Calculated properties

| Formula | System | Method | Remark | Result |
|---|---|---|---|---|
| reaction Ru(Me-amd)2(CO)2(g) + 6 AlH3(N(CH3)3)(g) → RuAl6(s) + 6 N(CH3)3(g) + 2 CH3CHNCH3(g) + CH3NCH2(g) + 2 CO(g) + 7 H2(g) + NH3(g) | Me-amd: N,N'-dimethylacetamidinate | optB88-vdW//rev-vdW-DF2 | this method missed its lab check, putting depositions too far uphill | electronic energy change of the reaction, ΔE 1.47 eV; reaction free energy at 200 °C with each gas at 1 bar -6.26 eV; reaction free energy at 300 °C with each gas at 1 bar -7.80 eV; reaction free energy at 400 °C with each gas at 1 bar -9.33 eV |
| gaseous HfClBr | name: bromochlorohafnium | r2SCAN-D4//ωB97X-D3(BJ) | not checked against measurements | vertical ionisation energy (VIE) 8.12 eV; adiabatic ionization potential 7.29 eV; E(neutral) − E(anion) with both at the neutral equilibrium geometry 1.22 eV; EA_adiab 1.27 eV; negative-ion vertical detachment energy 1.37 eV |
| tetragonal (P42/nmc) Hf0.5Zr0.5O2 with Sm on 12.5% of the cation sites and compensating vacancies on 3.12% of the O sites | stress-free, one quasi-random Hf14Zr14Sm4O62 cell | r2SCAN+rVV10 | not checked against measurements; the tetragonal cell is distorted, and is tetragonal only on average; nearer to cubic than to tetragonal | pseudocubic short-axis length 5.132 Å; intermediate pseudocubic lattice constant 5.147 Å; maximum pseudocubic lattice parameter 5.148 Å |
| amorphous In-Ga-Zn-O (In:Ga:Zn = 3:2:1) | In atom (bonded to 5 O; 2.54 Å from the defect) at interstitial H (charge -1; as a hydroxyl; nearest metals Zn at 2.3 Å, In at 2.5 Å, Ga at 2.6 Å, In at 2.8 Å and In at 3.4 Å) | HSE06 on r2SCAN geometries | such values missed their lab check, which had only other elements; a learned potential made the glass; it may ionize in a larger cell; metals trap two of the electrons, and in HSE06 such forms are almost never as stable as charge +1 | ¹¹⁵In C_Q -142 MHz |